Calculations on In6GaP6Sb (space group R3m) with PET-OMAD-S (machine-learned potential) yield a lowest zone-center optical phonon frequency (negative if imaginary) of 26.84 cm-1.
Calculations on YZn2AlGa (space group P4/nmm) with DFT-PBEsol yield a density of states within about 0.4 eV of the Fermi energy of 0.254 states/eV per atom and an energy relative to the Pma2 ordering of -31.02 meV atom⁻¹.